Formula, Case, Theory, Remark, Reaction energy of the ligand's uptake [eV]
"fluorinated α-Al2O3(0001), with 10.2 F per nm²", "reaction Al* + TMEDA(g) → Al(TMEDA)* (TMEDA = tetramethylethylenediamine) at a top Al atom (originally bonded to 3 F and 3 O), in a rebuilt form of the surface, 1.37 nm² cell", RPBE//r2SCAN+rVV10, "not checked against measurements; the starting site has a lower form; the surface has many rebuilt forms, and lower ones may exist", -0.14